First-principles data

- Mg2ZrIr3 (Cmmm): r²SCAN cell volume per atom 15.8 Å³ per atom
- BaPt5Si2 (Immm): r²SCAN cell volume per atom 17.8 Å³ per atom
- CaEuCr2O6 (Pmn21): r2SCAN+U cell volume per atom 10.8 Å³ per atom
- LiNiAmF6 (P-31c): r2SCAN+U cell volume per atom 12.9 Å³ per atom
- ordered Ta0.5Nb0.5Mn (P4/mmm): r²SCAN cell volume per atom 14.2 Å³ per atom
- Tl2ScInF6 (R-3): r²SCAN cell volume per atom 18.5 Å³ per atom
- CaPd5P (P4/mmm): r²SCAN cell volume per atom 16.1 Å³ per atom
- TiV3Ge2C2 (P3m1): r²SCAN cell volume per atom 12.1 Å³ per atom
- Ca7SnGe2N2 (Cmmm): r²SCAN cell volume per atom 22.8 Å³ per atom
- Sr3Cu2Si3 (Cmcm): r²SCAN cell volume per atom 23.8 Å³ per atom
- CaMg2Pt (Pnma): r²SCAN cell volume per atom 22.3 Å³ per atom
- BaPbTc2O8 (C2/m): r²SCAN cell volume per atom 16.3 Å³ per atom